Formula	System	Theory	Remark	Binding energy (positive if bound) relative to interstitial H 4.3 Å into the β-Ga2O3 (Fermi level at mid-gap of β-Ga2O3) [eV]
oxygen vacancy with an added hydrogen atom near the interface of amorphous Al2O3 deposited on β-Ga2O3(-201)	depth in a-Al2O3 = 0.7 Å, relative to interface 2	DFT (r2SCAN)	one site in one model; a lower structure may be missing; the passivant doesn't stay bonded at the defect; binding against interstitial H probably comes from the glass's unlike sites, not an attraction; its depth differs with its charge; not checked against measurements	1.10